r2SCAN predicts that Sc2O2Se (space group Fddd, #70) has an energy separation between the two highest valence bands of 0.21 eV. r2SCAN+rVV10 predicts that LaInTe2 (space group R3m) has an energy separation between the two highest valence bands of 1.10 eV. r2SCAN predicts that potassium germanide (KGe) (space group I4_1/acd, #142) has an energy separation between the two highest valence bands of 0.18 eV. r2SCAN predicts that Sr3Sc2Si3O12 (space group Ia-3d) has an energy separation between the two highest valence bands of 0.00 eV. r2SCAN+rVV10 gives SnP2Se6 (space group R3, #146) an energy separation between the two highest valence bands of 0.13 eV. r2SCAN+rVV10 gives C22H28Ag2N4O10S2 (space group P-1, #2) an energy separation between the two highest valence bands of 0.12 eV. r2SCAN predicts that rubidium uranium oxide (Rb2U2O7) (space group P2_1/c, #14) has an energy separation between the two highest valence bands of 0.07 eV. r2SCAN+rVV10 gives C8H11BF4N6O2 (space group P-1, #2) an energy separation between the two highest valence bands of 0.16 eV. r2SCAN predicts that barium gallium fluoride (BaGaF5) (space group C2/c, #15) has an energy separation between the two highest valence bands of 0.00 eV. r2SCAN+rVV10 gives thallium mercury palladium chloride (Tl2HgPdCl6) (space group C2/m, #12) an energy separation between the two highest valence bands of 0.34 eV. r2SCAN+rVV10 predicts that gold aluminum selenide (AuAlSe2) (space group P4_2/m, #84) has an energy separation between the two highest valence bands of 0.33 eV. r2SCAN+rVV10 gives C8H6BrNS2 (space group P21) an energy separation between the two highest valence bands of 0.01 eV.